Simulation summary

crystal & case & method & remark & result \\
\hline
OH-terminated amorphous Al$_2$O$_3$ (7.2 OH nm⁻²) & reaction O-H* + MoO2(acac)2 → O-MoO2(acac)* + Hacac (MoO2(acac)2 = bis(acetylacetonato)dioxomolybdenum) at a full inhibitor layer of (dimethylamino)trimethylsilane (bound by SiMe3(NMe2) + H* → SiC3H9* + C2H7N; 2.7 per nm²), less one molecule per cell,, at a gas pressure of 10 Pa, in a 1.11 nm² simulation cell & transition-state theory on HSE06-D3(BJ)//r2SCAN+rVV10 & not checked against measurements; crowded by its periodic images; one patch of a glass that a learned potential made; the slab has a lower form; with estimated vibrations & log10(r$_{net}$ / s⁻¹) per site at 150 °C, competing reactions neglected 1.0; log10(r$_{net}$ / s⁻¹) per site at 250 °C, competing reactions neglected 2.0; log10(r$_{net}$ / s⁻¹) per site at 350 °C, competing reactions neglected 1.1 \\
clean TiN(100) surface & reaction Ir(acac)3 → IrC5H7O2* + C5H7O2* + C5H7O2* (in which further bonds part too; Ir(acac)3 = tris(acetylacetonato)iridium), at a gas pressure of 10 Pa, in a 1.78 nm² simulation cell & transition-state theory on rev-vdW-DF2//r2SCAN+rVV10 & this method missed its lab check on sticking probabilities; a structure isn't fully relaxed; other bonds change too & log10 k$_r$ (reverse reaction, k$_r$ in s⁻¹) at 250 °C -8.2 \\
bare Ru(0001) surface & reaction Hf(NMe2)4 → C8H23HfN4* + H* (by C-H scission; Hf(NMe2)4 = tetrakis(dimethylamido)hafnium) at a full inhibitor layer of (dimethylamino)dimethyl(octyl)silane (bound by SiMe2(nOct)(NMe2) → SiC12H28N* + ½ H2; 1.9 per nm²), less one molecule per cell,, at a gas pressure of 10 Pa, in a 1.57 nm² simulation cell & transition-state theory on rev-vdW-DF2//r2SCAN+rVV10 & not checked against measurements; an unconfirmed saddle; assumes that the H is carried off; the inhibitors move aside, over an unknown barrier; the reference layer relaxed to a lower form; with estimated vibrations & log10(r$_{net}$ / s⁻¹) per site at 150 °C, competing reactions neglected -1.5; log10(r$_{net}$ / s⁻¹) per site at 250 °C, competing reactions neglected -2.5; log10(r$_{net}$ / s⁻¹) per site at 350 °C, competing reactions neglected -3.2 \\
Co native oxide surface model: wurtzite CoO(0001), 5.7 OH/nm², all bridging & reaction Mo(PhEt)2 → Mo(PhEt)* + PhEt (Mo(PhEt)2 = bis(ethylbenzene)molybdenum), at a gas pressure of 10 Pa, in a 1.40 nm² simulation cell & transition-state theory on rev-vdW-DF2//r2SCAN+rVV10 & this method missed its lab check on sticking probabilities; a lower path may exist; this method nearly closes the oxide's gap & Arrhenius parameter E$_a$ for the rate constant from the adsorbed state at 250 °C 0.78 eV; lg(k/s⁻¹) for the reaction starting from the adsorbed state, 250 °C 5.7; log10 k$_r$ (reverse reaction, k$_r$ in s⁻¹) at 250 °C -2.2; decadic logarithm of the reaction probability per incident molecule at 250 °C -5.1 \\
OH-terminated amorphous HfO$_2$ (6.7 OH nm⁻²) & bis(tert-butylimido)bis(dimethylamido)molybdenum adsorbed, at a gas pressure of 10 Pa, in a 2.39 nm² simulation cell & transition-state theory on rev-vdW-DF2//r2SCAN+rVV10 & not checked against measurements; one patch of a glass that a learned potential made & log10 θ$_{mol}$,eq (fractional, non-reactive) at 250 °C -8.9 \\
α-cristobalite SiO2(101) with 4.9 NH2 per nm² & reaction N-H* + MoOCl4 → N-MoOCl3* + HCl, 1.63 nm² cell, gas at 10 Pa & transition-state theory on r2SCAN+rVV10 & this method missed its lab check on sticking probabilities; the slab has a lower form; the surface is metastable, as it has a lower form & Arrhenius parameter E$_a$ for the rate constant from the adsorbed state at 250 °C 0.74 eV; log10 of the pre-exponential factor for the reaction from the adsorbed state in s⁻¹ at 250 °C 12.2; lg(k/s⁻¹) for the reaction starting from the adsorbed state, 250 °C 5.1; decadic logarithm of the reaction probability per incident molecule at 250 °C -1.4 \\
Si$_{0.5}$Ge$_{0.5}$(100) with OH on each dimer's Si and H on its Ge, on alternate sides of the row & reaction O-[C3H9Si]* + Hf(NMe2)4 → O-Hf(NMe2)3* + [C3H9Si]NMe2 (Hf(NMe2)4 = tetrakis(dimethylamido)hafnium) at a full inhibitor layer of (dimethylamino)trimethylsilane (bound by SiMe3(NMe2) + H* → SiC3H9* + C2H7N; 3.3 per nm²), less one molecule per cell,, at a gas pressure of 10 Pa, in a 1.22 nm² simulation cell & transition-state theory on HSE06-D3(BJ)//r2SCAN+rVV10 & not checked against measurements; from a constrained structure, not a true saddle; one random arrangement of the alloy; with estimated vibrations & lg(k/s⁻¹) for the reaction starting from the adsorbed state, 250 °C -15.3 \\
bare W(110) surface & reaction [C6H5N]H* + Hf(NMe2)4 → [C6H5N]Hf(NMe2)3* + HNMe2 (Hf(NMe2)4 = tetrakis(dimethylamido)hafnium) at a full inhibitor layer of aniline (bound by aniline → C6H6N* + ½ H2; 2.7 per nm²), at a gas pressure of 10 Pa, in a 1.48 nm² simulation cell & transition-state theory on rev-vdW-DF2//r2SCAN+rVV10 & not checked against measurements; with estimated vibrations & Arrhenius parameter E$_a$ for the rate constant from the adsorbed state at 250 °C 0.93 eV; lg(k/s⁻¹) for the reaction starting from the adsorbed state, 250 °C -0.4; log10 k$_r$ (reverse reaction, k$_r$ in s⁻¹) at 250 °C 4.0; decadic logarithm of the reaction probability per incident molecule at 250 °C -12.7 \\
bare Pt(111) surface & reaction Ru(EtCp)(NC4H4) → C11H12NRu* + H* (by C-H scission; Ru(EtCp)(NC4H4) = (ethylcyclopentadienyl)(pyrrolyl)ruthenium), supercell area of 1.07 nm² & r2SCAN+rVV10 & this method missed its lab check on barriers; a lower, reacted state exists; its electronic state is in doubt & energy barrier with respect to the adsorbed state 0.01 eV \\
bare c-TaN(100) (distorted) & tetrakis(dimethylamido)hafnium adsorbed on a full inhibitor layer of ethanol (bound by EtOH → C2H5O* + ½ H2; 7.8 per nm²), supercell area of 1.54 nm² & transition-state theory on optB88-vdW//r2SCAN+rVV10 & not checked against measurements; its electronic state is in doubt; the ideal slab's distortion is peculiar to this cell; with estimated vibrations & log10 of the molecular desorption rate constant in s⁻¹ at 150 °C 11.1; log10 of the molecular desorption rate constant in s⁻¹ at 250 °C 12.7 \\
bare Cu(111) surface & bis(ethylcyclopentadienyl)ruthenium adsorbed on a full inhibitor layer of (dimethylamino)dimethyl(octyl)silane (bound by SiMe2(nOct)(NMe2) → SiC12H28N* + ½ H2; 1.3 per nm²), supercell area of 1.48 nm² & transition-state theory on rev-vdW-DF2//r2SCAN+rVV10 & not checked against measurements; with estimated vibrations & molecular desorption activation energy from the local Arrhenius slope at 250 °C 0.56 eV; log10 of the molecular desorption rate constant in s⁻¹ at 150 °C 11.5; log10 of the molecular desorption rate constant in s⁻¹ at 250 °C 12.8 \\
Si(100)-(2×1), with one H on each dimer atom, carrying the product of Si-H* + MoO2Cl2 → Si-MoO2Cl* + HCl (with one of its O inserted into a bond of the surface) & reaction MoOCl(μ-O)* + H2 → MoHCl(OH)(μ-O)*, supercell area of 1.18 nm² & rev-vdW-DF2//r2SCAN+rVV10 & not checked against measurements; a barrierless path may exist; a spin crossing wasn't calculated; a structure isn't fully relaxed; its electronic state is in doubt; the path was followed in a higher electronic state; the precursor's own reaction is doubtful & ΔE$_{TS}$ (vs. separated reactants) 1.00 eV \\